Compound & Symmetry & Method & Computed band gap [eV] \\
\hline
Sr$_{2}$BN$_{2}$(N$_{3}$) & P2/m & DFT-HSE06 & 1.79 \\